Computed values

tetragonal ordered Hf0.25Zr0.5Ti0.25O2 (I-4, tetragonal); SevenNet-0 (machine-learned potential) (remark: doubtful: the cell and its end members may not have kept one structure); energy of mixing from HfZrO4 and ZrTiO4 in the I41/a structure -0.610 meV/atom